r2SCAN+rVV10 gives rhombohedral As$_{3}$La$_{8}$SeTe$_{4}$ (space group R$\bar{3}$m) an energy width ΔE of the hyperbolic window of 0.00 eV and an average interband contribution to Im(ε) in the 800–2500 nm range of 8.8.